[r2SCAN meta-GGA] SnAlZr [P4/nmm, no. 129], (001) surface plane: surface energy = 0.54 J/m²
[r2SCAN meta-GGA] A15 Mo₃Ge, (221) surface plane: surface energy = 2.77 J/m²
[r2SCAN meta-GGA] AcPdSi3 [I4mm], (100) surface: surface energy = 1.05 J/m²
[r2SCAN meta-GGA] WAl12 [Im-3], (211) surface: surface energy = 1.29 J/m²
[r2SCAN+rVV10] Pd₂ThGeSi [I4mm, no. 107], (001) surface plane: surface energy = 1.64 J/m²
[DFT (PBE)] Th₂CaN₃ [P3̄m1, no. 164], (011̄2) surface plane: surface energy = 0.79 J/m²
[DFT (PBE)] KNi2S2 [I4/mmm], (001) surface: surface energy = 0.32 J/m²
[r2SCAN meta-GGA] TaRhBa₂O₆ [P4/mmm, no. 123], (100) surface plane: surface energy = 1.19 J/m²